DFT results

r2SCAN predicts that calcium zirconium phosphide (CaZr3P4) [R-3m, #166] has a density ρ of 4.59 g/cm3, an energy of cohesion of 5.60 eV per atom and an electronic DOS g(EF) of 0.29 per eV per atom. PBEsol gives radium iridium hydride (Ra2IrH4) [I4/mmm, #139] an electrical resistivity due to phonon scattering at 300 K along the least resistive direction, with spin-orbit interaction of 12.21 μΩ·cm, a resistivity anisotropy ρ_max/ρ_min with SOC of 6.27, a Ziman resistivity ρe-ph at T = 77 K with spin-orbit coupling (SOC) of 3.43 μΩ·cm, a phonon-limited TCR at 300 K with SOC of 0.383 % per K, a τ_Drude (300 K, SOC) of 27.0 fs and a Drude plasma frequency ωp from PBEsol with SOC of 3.27 eV. HSE06 gives the Ta-Pt-Ga-Al compound Ta2Pt2GaAl [Pmmn, #59] a calculated Eg of 0.0 eV. r2SCAN+rVV10 gives alpha-lanthanum sesquisulfide a 4ph scattering rate Γ_4ph normalised by the total rate for heat-carrying modes at 300 K (BTE with r2SCAN force constants) of 4 % and a highest principal lattice thermal conductivity (LTC) at 300 K from an r2SCAN phonon BTE calculation of 3.82 W/m-K. r2SCAN+D4 predicts that the Rh-Pt-Bi compound RhPt2Bi3 [P3m1, #156] has an average volume per atom of 23 Å³/atom. a learned potential, quasi-harmonic to first order, on a structure that the potential relaxed and DFT didn't gives Li4MoRh6Sb6 [Im-3m] an αL (directional avg., 300 K, ML potential) of 8.8 10⁻⁶/K, an average coefficient of linear thermal expansion between 300 and 1000 K from a machine-learned interatomic potential of 9.3 10⁻⁶/K, a thermodynamic Grüneisen parameter at 300 K computed with a machine-learned interatomic potential of 1.42, a thermal pressure coefficient at 300 K from a machine-learning potential of 3.12 MPa/K, an αa(300 K) from a machine-learned interatomic potential of 8.8 10⁻⁶/K and a b-axis CTE at 300 K (ML potential) of 8.8 10⁻⁶/K. r2SCAN+D4 predicts that zircon-type scandium arsenate [I4_1/amd, #141] has a density ρ of 4.45 g/cm3 and an energy relative to competing phases of -114 meV atom⁻¹. PBE predicts that vanadium iron phosphide (VFeP) [F-43m, #216] has a mh* along the heaviest direction of 1.09 mₑ, a hole density-of-states effective mass of 4.46 mₑ, an energy separation between the highest and second-highest valence bands at the VBM k-point of 0.00 eV, a minimum VB1–VB2 splitting over states near the VBM of 0.00 eV and an electron Fermi surface complexity factor of 2.8. r2SCAN gives Zn(ClO2)2 [C2] a density ρ of 3.33 g/cm3, an energy relative to competing phases of 356 meV atom⁻¹ and an energy of cohesion of 2.46 eV per atom. r2SCAN predicts that the Zr-Nb compound ZrNb7 [Im-3m, #229] has a formation energy per atom of 0.1 eV per atom. r2SCAN predicts that lithium nickel nitride (LiNi3N) [Pm-3m, #221] has a transport spin polarization of -11 %, a smallest principal plasma frequency of 3.13 eV, a highest Drude plasma frequency along any direction of 3.13 eV, a ρ0λ of 14.7 10⁻¹⁶ Ω m², a resistivity–mean free path product along the most favorable axis of 14.7 10⁻¹⁶ Ω m² and a resistivity–mean free path product along the least favorable axis of 14.7 10⁻¹⁶ Ω m². r2SCAN+rVV10 predicts that YGaI [P-3m1] has an average volume per atom of 29 Å³/atom. DD-r2SCANH with spin-orbit coupling gives cesium lead oxide (Cs4PbO3) [P2_1, #4] a calculated Eg of 3.9 eV. r2SCAN with independent particles and r2SCAN's gap gives ilmenite-type calcium metaplumbate an independent-particle electronic dielectric constant of 4.71 and a polarization-dependent absorption edge shift of 0.13 eV. r2SCAN, averaged at 300 K gives lithium protactinium oxide (Li5PaO5) [C2/m, #12] an average hole effective mass of 2.16 mₑ. r2SCAN+rVV10 gives the Ba-Bi compound Ba2Bi [I4/mmm, #139] a magnetization M of 0.3 Bohr magnetons per atom. PBEsol, with the gap widened to HSE06's gives CsRbAu2 [Fm-3m] (carriers: electrons) an ε∞ (scissor-corrected to the HSE06 gap) of 5.3 and a total (electronic + ionic) dielectric constant with the gap shifted to that of HSE06 of 9.9. r2SCAN predicts that Heusler LiAg2Sn has a density ρ of 7.82 g/cm3, an energy relative to competing phases of 9 meV atom⁻¹, an energy of cohesion of 2.84 eV per atom and an electronic DOS g(EF) of 0.23 per eV per atom. r2SCAN predicts that lanthanum platinum oxide (La4PtO5) [P-3m1, #164] has a density ρ of 7.57 g/cm3, an energy relative to competing phases of 44 meV atom⁻¹ and an energy of cohesion of 6.79 eV per atom. r2SCAN gives the K-Pt compound KPt2 [Fd-3m, #227] a magnetization M of 0.0 Bohr magnetons per atom. r2SCAN predicts that Heusler Au2CuAl has a magnetization M of 0.0 Bohr magnetons per atom. PBEsol predicts that the Au-Tl compound Au4Tl3 [R-3m, #166] has a PBEsol temperature derivative of pressure at constant volume and 300 K of 4.28 MPa/K. HSE06 gives Li3NbO4 [P21/m] a calculated Eg of 4.8 eV. PBEsol predicts that the La-Mg-Tl compound La2MgTl [Fm-3m, #225] has a formation energy per atom of -0.3 eV per atom. r2SCAN gives potassium copper selenide (KCu3Se2) [P-3m1, #164] a density ρ of 4.23 g/cm3 and an energy of cohesion of 3.44 eV per atom. r2SCAN+rVV10 gives the Zr-Hg compound ZrHg [P4/mmm, #123] a density ρ of 11.52 g/cm3 and an electronic DOS g(EF) of 0.65 per eV per atom. r2SCAN predicts that R-niobium(V) oxide has an optical permittivity ε_opt of 4.76. r2SCAN+U+rVV10 gives NaCrO2 [I41/amd] an effective mass of electrons of 0.95 mₑ. r2SCAN gives Ti2BeAlB [Amm2] a r2SCAN electron-phonon resistivity at 300 K in the lowest-resistivity direction of 15.71 μΩ·cm, a r2SCAN electrical resistivity anisotropy ratio (max/min) of 2.22, an electrical resistivity due to phonon scattering at 77 K, calculated with Ziman's formula and the r2SCAN functional of 1.57 μΩ·cm, a phonon-limited temperature coefficient of resistivity α (300 K) of 0.45 % per K, a r2SCAN Drude scattering time τ at 300 K of 19.8 fs and a r2SCAN plasma frequency of 3.40 eV. anisotropic Eliashberg theory in PBEsol gives lithium magnesium platinum antimonide (LiMgPtSb) [F-43m, #216] a superconducting transition temperature from anisotropic Eliashberg theory of 0.0 K. r2SCAN+rVV10 gives barium silver telluride (BaAg4Te3) [Cm, #8] a magnetization M of 0.0 Bohr magnetons per atom. isotropic Eliashberg theory in PBEsol predicts that lithium ruthenium boride (LiRu2B2) [P4/mbm, #127] has an isotropic Migdal–Eliashberg critical temperature of 1.3 K.